DFT results

Li$_{2}$TeO$_{3}$ (Cmc2$_{1}$, orthorhombic)
functional: r2SCAN+rVV10
hydrostatic piezoelectric charge coefficient: 23.4 pC/N
lowest principal piezoelectric d coefficient (E ∥ polar axis): -30.0 pC/N
highest piezoelectric charge constant in shear: 74.3 pC/N
largest squared coupling factor of the thickness-shear mode: 40.6 %

Sr2SiSeS3 (P21)
functional: r²SCAN
hydrostatic piezoelectric charge coefficient: 13.5 pC/N
lowest principal piezoelectric d coefficient (E ∥ polar axis): -3.3 pC/N
highest piezoelectric charge constant in shear: 16.4 pC/N
largest squared coupling factor of the thickness-shear mode: 5.3 %

SrMgAsH (P3m1, trigonal)
functional: r²SCAN
hydrostatic piezoelectric charge coefficient: 46.6 pC/N
lowest principal piezoelectric d coefficient (E ∥ polar axis): -12.1 pC/N
maximum shear-mode piezoelectric charge constant among all cuts: 71.5 pC/N
largest squared coupling factor of the thickness-shear mode: 38.2 %

beta-Li$_{3}$PO$_{4}$
functional: r²SCAN
hydrostatic piezoelectric charge coefficient: 0.2 pC/N
lowest principal piezoelectric d coefficient (E ∥ polar axis): -3.3 pC/N
highest piezoelectric charge constant in shear: 8.2 pC/N
largest squared coupling factor of the thickness-shear mode: 6.7 %

ordered Sr$_{0.5}$Ca$_{0.5}$I$_{0.5}$Br$_{1.5}$ (P2$_{1}$, monoclinic)
functional: r2SCAN+rVV10
hydrostatic piezoelectric charge coefficient: 16.1 pC/N
lowest principal piezoelectric d coefficient (E ∥ polar axis): -4.4 pC/N
highest piezoelectric charge constant in shear: 15.2 pC/N
largest squared coupling factor of the thickness-shear mode: 3.1 %

Li$_{3}$VS$_{4}$ (P$\bar{4}$3m, cubic)
functional: r²SCAN
hydrostatic piezoelectric charge coefficient: 0.0 pC/N
highest piezoelectric charge constant in shear: 6.7 pC/N
largest squared coupling factor of the thickness-shear mode: 0.4 %

NaGaO$_{2}$ (I$\bar{4}$2d, tetragonal)
functional: r²SCAN
hydrostatic piezoelectric charge coefficient: 0.0 pC/N
highest piezoelectric charge constant in shear: 69.1 pC/N
largest squared coupling factor of the thickness-shear mode: 29.7 %

Zn2(NH2)Br3 (Pc)
functional: r2SCAN+rVV10
hydrostatic piezoelectric charge coefficient: 9.5 pC/N
highest piezoelectric charge constant in shear: 22.3 pC/N
largest squared coupling factor of the thickness-shear mode: 6.1 %

NaOH (Cm, monoclinic)
functional: r²SCAN
hydrostatic piezoelectric charge coefficient: 11.5 pC/N
highest piezoelectric charge constant in shear: 25.8 pC/N
largest squared coupling factor of the thickness-shear mode: 15.5 %

LuCuS$_{2}$ (R3m, rhombohedral)
functional: r²SCAN
hydrostatic piezoelectric charge coefficient: 0.2 pC/N
lowest principal piezoelectric d coefficient (E ∥ polar axis): -1.0 pC/N
highest piezoelectric charge constant in shear: 25.2 pC/N
largest squared coupling factor of the thickness-shear mode: 5.5 %

CaLaNSe (R3m, rhombohedral)
functional: r²SCAN
hydrostatic piezoelectric charge coefficient: 4.8 pC/N
lowest principal piezoelectric d coefficient (E ∥ polar axis): -0.2 pC/N
highest piezoelectric charge constant in shear: 52.6 pC/N
largest squared coupling factor of the thickness-shear mode: 15.4 %

ordered Zr$_{0.5}$Ti$_{0.5}$O$_{2}$ (Pca2$_{1}$, orthorhombic)
functional: r²SCAN
hydrostatic piezoelectric charge coefficient: 0.2 pC/N
lowest principal piezoelectric d coefficient (E ∥ polar axis): -0.9 pC/N
highest piezoelectric charge constant in shear: 17.7 pC/N
largest squared coupling factor of the thickness-shear mode: 5.7 %

ordered Hf$_{0.5}$Zr$_{0.5}$O$_{2}$ (I$\bar{4}$m2, tetragonal)
functional: r²SCAN
hydrostatic piezoelectric charge coefficient: 0.0 pC/N
highest piezoelectric charge constant in shear: 2.4 pC/N
largest squared coupling factor of the thickness-shear mode: 0.1 %

SrCdSbH (P3m1, trigonal)
functional: r²SCAN
hydrostatic piezoelectric charge coefficient: 11.1 pC/N
lowest principal piezoelectric d coefficient (E ∥ polar axis): -1.9 pC/N
maximum shear-mode piezoelectric charge constant among all cuts: 16.6 pC/N
largest squared coupling factor of the thickness-shear mode: 3.7 %

wurtzite LiCl
functional: r²SCAN
hydrostatic piezoelectric charge coefficient: 0.8 pC/N
lowest principal piezoelectric d coefficient (E ∥ polar axis): -8.7 pC/N
highest piezoelectric charge constant in shear: 23.9 pC/N
largest squared coupling factor of the thickness-shear mode: 12.5 %

NaLiNb2O6 (R3)
functional: r²SCAN
hydrostatic piezoelectric charge coefficient: 11.8 pC/N
lowest principal piezoelectric d coefficient (E ∥ polar axis): 0.0 pC/N
highest piezoelectric charge constant in shear: 133.0 pC/N
largest squared coupling factor of the thickness-shear mode: 62.4 %